{"formula": "w-AlN", "case": "lithium-titanium pair (LiAl–TiAl), charge -2, spin 1/2, about Cs symmetry, nucleus: N with 2 Al at 1.82 Å, 1 Ti at 1.86 Å and 1 Li at 2.08 Å, 1.86 Å from the atom with the most spin", "xc": "r2SCAN on HSE06 geometries", "quadrupole coupling eQVzz/h of ¹⁴N [MHz]": -0.83, "net spin on the atom (in its Voronoi cell) [electrons]": -0.022}
{"formula": "low-cristobalite SiO2(101) (single-silanol coverage: 4.9 nm⁻²)", "case": "band of the Si-O stretch of OH bonded to Hf and Si (one mode per cell) at the reacting site after the step O-HfCl3* + H2Se → O-HfCl2(SeH)* + HCl (earlier: HfCl4 binds at O-H and loses Cl as HCl), computational cell 1.6 nm² in area", "xc": "PBEsol", "remark": "the product may have lower forms", "mean length of the stretching bonds [Å]": 1.688}
{"formula": "zincite (ZnO)", "case": "substitutional arsenic on the zinc site (AsZn), total magnetic moment 0 μB for q = +3 and 1 μB for q = +2", "xc": "HSE06", "remark": "one charge is never the lowest (negative U); such barriers missed their lab check, and real ones can be far lower", "classical capture barrier from the configuration-coordinate curves (hole capture at charge +2) [eV]": 0.06}
{"formula": "6-fold site of α-AlF3(01-12)", "case": "reaction Al* + 3 F* + 3 NH3(g) → Al vacancy + Al(NH2)3(g) + 3 HF(g) at a top Al atom (originally bonded to 6 F), periodic surface cell, 1.92 nm² in area", "xc": "HSE06-D3(BJ)//r2SCAN+rVV10", "remark": "r2SCAN+rVV10 missed its lab check on which materials etch", "overall reaction energy per atom removed [eV]": 8.16}
{"formula": "B substituting for Si at the coincidence interface of tetragonal MoSi2(110) with bcc Ta(110)", "case": "substituting on the most compressed Si site, one solute atom per 1.06 nm², matched at 3:7 surface cells, rotated by 24.7°, Ta strained by 1.4% and -3.1%", "xc": "r²SCAN", "remark": "not checked against measurements; an idealized interface, with no sites tried inside the Ta", "segregation energy from a substitutional site in bulk MoSi2 (negative if bound) [eV]": 0.09}
{"formula": "amorphous In2O3", "case": "In atom (bonded to 5 O; 3.75 Å from the defect) at an O vacancy holding one H (charge +1; as H on metal; the missing O was bonded to 4 In; nearest metals In at 2.0 Å, In at 2.1 Å, In at 2.2 Å, In at 2.9 Å and In at 3.5 Å)", "xc": "HSE06 on r2SCAN geometries", "remark": "such values missed their lab check, which had only other elements; a learned potential made the glass", "quadrupole coupling C_Q of ¹¹⁵In [MHz]": 115}
{"formula": "cubic OsAl", "sg": "Pm-3m", "case": "vacancy-assisted silver migration, substitutional on the Al site, paired with V_Al", "xc": "optB86b-vdW on r2SCAN geometries", "remark": "not checked against measurements; an upper bound; activation energies built on it missed their lab check", "migration barrier (in all three dimensions) [eV]": 3.02, "top of the highest hop in which the guest moves (above the lowest guest-vacancy pair) [eV]": 0.82}
{"formula": "the gas-phase protolysis WBr5 + HN(CH3)2 → W(N(CH3)2)Br4 + HBr", "xc": "ωB97M-V//ωB97X-D3(BJ)", "remark": "this method missed its lab check on activation energies; strong spin-orbit coupling is left out", "activation enthalpy at 298 K (from separated reactants, doublet path) [kJ/mol]": 19.2}